crystal	symmetry	system	theory	remark	surface energy σ [J/m2]
Zr3Ta2C5	R-3m	(100) surface, 5.6 Å film	r²SCAN	doubtful: it includes the strain energy of another functional's geometry	4.22
MoP2	Cmc21	(010) surface, 11.2 Å film	PBE	doubtful: it includes the strain energy of another functional's geometry	1.28
InGaAl2P4	R3m	(11-20) surface, 7.9 Å film	PBE	doubtful: it includes the strain energy of another functional's geometry	0.73
Cu3Ti-type SnCu3(100) slab	-	film 6.4 angstroms in thickness	PBE+D3(BJ)	doubtful: it includes the strain energy of another functional's geometry	1.46
D023-Ga3Zr(100) slab	-	film 10.0 angstroms in thickness	PBE	-	1.28
2H-LiNbS2	P63/mmc	(10-10) surface, 5.8 Å film	PET-OMat-S (machine-learned potential)	-	1.23
B33 ZrNi	Cmcm	(010) surface, 9.9 Å film	PBE	doubtful: it includes the strain energy of another functional's geometry	1.55
NiSi(001) slab	Pmmn	film 14.0 angstroms in thickness	r²SCAN	-	2.01
TaCrO4(100) slab	Cmmm	film 6.5 angstroms in thickness	PET-OMat-S (machine-learned potential)	-	1.58
TiNbRu4Al2	R-3m	(10-10) surface, 3.7 Å film	PET-OMat-S (machine-learned potential)	-	2.64
Cu3Pt	Pm-3m	(111) surface, 8.6 Å film	MEAM (force field)	-	1.37
α-HGaO2(010) slab	-	film 7.4 angstroms in thickness	LDA	doubtful: it includes the strain energy of another functional's geometry	1.94
CoCu	P-6m2	(11-20) surface, 6.1 Å film	PW91	-	2.30
SnPbTe2(010) slab	C2/m	film 4.6 angstroms in thickness	r2SCAN+rVV10	doubtful: it includes the strain energy of another functional's geometry	0.31
rock-salt ScN(001) slab	-	film 6.7 angstroms in thickness	PBE	doubtful: it includes the strain energy of another functional's geometry	1.17
rhombohedral NbLiO3(11-20) slab	R3c	film 5.2 angstroms in thickness	PBEsol	doubtful: it includes the strain energy of another functional's geometry	0.96